Calculated properties

reaction Ni(Cp)* → Ni(cyclo[CCHCHCHCH])* + H* on Si-terminated NiSi2(111) by RPBE//rev-vdW-DF2 (remark: this method puts whole depositions too far uphill) -> reaction energy with each species adsorbed separately 0.10 eV
reaction Al(N(CH3)2)2(Cp)* → Al(N(CH3)2)(Cp)* + N(CH3)2* on Al-terminated Al3Ta(110) by harmonic transition-state theory on optB88-vdW//rev-vdW-DF2 (remark: the same calculation in rev-vdW-DF2 missed its lab check on barriers) -> lg(k_fwd/s⁻¹) at 200 °C 7.1, lg(k_fwd/s⁻¹) at 300 °C 8.2, lg(k_fwd/s⁻¹) at 400 °C 8.9, lg(k_rev/s⁻¹) at 300 °C, site-normalised, unit coverages 6.7, log10 of the fraction of gas-phase collisions with the surface that lead to reaction at 300 °C 0.0
methylated amorphous SiO2 (a model of SiOCH), with 2.8 Si-CH3 and 1.4 OH per nm², reaction O-H* + benzaldehyde → O-(benzaldehyde·H)*, 1.45 nm² cell by ωB97M-V//r²SCAN+rVV10 with a CCSD(T) cluster correction (remark: not checked against measurements; one patch of a glass that a learned potential made; the slab may have a lower form) -> reaction energy with the products still adsorbed, referenced to the separated reactants -0.64 eV
hydrogen interstitial (H_i) in amorphous In-Ga oxide with In:Ga = 1:2, mean over sites, Fermi level at the conduction band minimum, against ½H2 by HSE06 (relaxed in HSE06) (remark: a learned potential made the glass; not checked against measurements) -> energy of formation for charge state +1 -0.48 eV, formation energy E_f of the -1 charge state (-1 state restricted to the hydride) 0.95 eV
PbTiO3 perovskite, (001)-oriented film under -1% biaxial strain, space group P4mm, pseudocubic setting with a ≤ b by PBEsol on r²SCAN+rVV10 geometries (remark: not checked against measurements; functionals give different space groups) -> mean O Born charge Z* parallel to a -3.33 e, average O Born charge Z* parallel to b -3.33 e, avg. O Born effective charge (BEC, cc component) -3.01 e
amorphous form of InGaZnO4, Ga atom (bonded to 4 O; 3.61 Å from the defect) at an O vacancy (charge 0; the missing O was bonded to 1 In, 1 Ga and 1 Zn; nearest metals In at 1.6 Å, Ga at 1.7 Å, Zn at 2.2 Å, Zn at 3.0 Å and Ga at 3.6 Å) by HSE06 on r²SCAN geometries (remark: such values missed their lab check; a learned potential made the glass) -> ⁷¹Ga quadrupolar coupling constant C_Q -14.2 MHz
Cu [Fm-3m, No. 225], Nb_Cu at the 1/2⟨110⟩ edge dislocation, 1/2⟨110⟩(111) slip system, dislocation line along ⟨112⟩, one defect every 8.7 Å along the dislocation by DFT-PBEsol -> shortest interatomic distance to Nb at the core 2.53 Å, Löwdin Q(Nb), core site -0.47 e, separation between the most favourable binding site and the centre of the dislocation core 4.3 Å, excess Voronoi volume of the lowest-energy site, evaluated in the undecorated dislocation core 5.9 %
an O vacancy holding two H in amorphous In-Ga oxide (In:Ga = 3:1), mean over sites by HISS + transition-state theory with r²SCAN prefactors (remark: a learned potential made the glass; not checked against measurements; only 4 of 8 sites gave a value; a larger cell would probably lower r2SCAN's barrier at most sites) -> log10 of the lowest-barrier hop rate per second, two H on metals → H2, charge 0, 100 °C -5.7, log10 of the lowest-barrier hop rate per second, two H on metals → H2, charge 0, 250 °C -0.2, log10 of the lowest-barrier hop rate per second, two H on metals → H2, charge 0, 400 °C 2.9
the reaction 1.321 NbSi2(s) + NbF5(g) → 0.4643 Nb5Si3(s) + 5/4 SiF4(g) by RPBE//rev-vdW-DF2 (remark: this method missed its lab check, putting depositions too far uphill) -> electronic energy of reaction -1.56 eV, reaction free energy ΔG(T = 200 °C, p_i = 1 bar for each gas) -1.54 eV, reaction free energy ΔG(T = 300 °C, p_i = 1 bar for each gas) -1.54 eV, reaction free energy ΔG(T = 400 °C, p_i = 1 bar for each gas) -1.54 eV
regular Al-O bond near the interface of Al2O3 on GaN(0001), 1.6 Å into the amorphous Al2O3 from interface 1, the Ga face, (0001), of GaN against Al2O3, total charge 0, reaction: among the atoms of Al-O + H2, a step that breaks Ga-O, O-Al and H-H and forms Ga-H and O-H by HISS (remark: one path at one site in one model; a more direct path may be much lower; not checked against measurements) -> E_a,fwd 0.92 eV, reverse energy barrier 0.55 eV
magnesium and titanium co-doped GaN, hexagonal BN-like polymorph with planarity enforced, 16.7% and 16.7% of cation sites respectively, zero stress, one Ga32Mg8Ti8N48 special quasirandom structure (SQS) by DFT-r2SCAN (remark: not checked against measurements) -> a lattice parameter 3.383 Å, c 4.528 Å
Cu_6/O-TiN(111) (full O layer on the next N sites), putative global minimum, unreacted with the surface by RPBE (remark: the same calculation in r2SCAN+rVV10 missed its lab check; an idealized termination) -> average adatom–adatom binding energy per atom of the cluster, isolated-adatom reference (positive = attractive) 0.90 eV, energy required to detach a single atom from the cluster onto the bare surface as an isolated adatom 1.60 eV, formation energy per atom relative to the bulk metal 1.06 eV, E_b = (E_slab + n E_atom − E_cluster/slab)/n 1.98 eV, energy cost of dividing into two surface-bound clusters with 4 and 2 atoms 1.72 eV, energy cost of dividing into two surface-bound clusters with 3 and 3 atoms 0.93 eV
bare Mo(110) surface, reaction [C2H5O]* + Hf(NMe2)4 → NMe2* + [C2H5O]Hf(NMe2)3 (Hf(NMe2)4 = tetrakis(dimethylamido)hafnium) at a full inhibitor layer of ethanol (bound by EtOH → C2H5O* + ½ H2; 5.9 per nm²), less one molecule per cell,, 1.54 nm² of surface per supercell by rev-vdW-DF2//r²SCAN+rVV10 (remark: not checked against measurements; the reference layer relaxed to a lower form) -> reaction energy with the products still adsorbed, referenced to the separated reactants -0.33 eV
hydrogenated amorphous silicon carbonitride (SiCN:H) with 39% H (modelled as Si36N22C28H54), reaction Si-CH3 + H2S → Si-SH + CH4 of one molecule with one Si-CH3 bond, at one 1.87 Å bond picked for a low product, with the attacked Si bonded to 2 N and 2 C, and the leaving C to 3 H and 1 Si at angles of 109°, 110° and 114° to the bond, with the molecule beside it, before it reacts by r²SCAN+rVV10 (remark: the glass is a bond-switching model) -> Si(attacked)–C(leaving) distance 1.88 Å, Si(attacked)–S(molecule) distance 4.86 Å, distance between the attacking molecule's sulfur and the transferring hydrogen 1.34 Å, C(leaving)–H(transferred) distance 2.76 Å
gaseous Rh(OH)3, name: trihydroxorhodium by ωB97M-V//ωB97X-D3(BJ) -> Rh 4d component of the MO hosting the attached electron after geometry relaxation of the anion 79 %, O 2p component of the MO hosting the attached electron after geometry relaxation of the anion 11 %, Rh 5s component of the MO hosting the attached electron after geometry relaxation of the anion 7 %, rms radius of the anion orbital holding the extra electron after geometry relaxation 1.2 Å
an extra Ca atom in amorphous SiO2 of ordinary density, built by bond switching, charge +2, mean over cells' lowest sites by DFT-r2SCAN (remark: the glass is a bond-switching model) -> q_Bader(Ca) 1.71 e, total spin moment M_tot 0 μ_B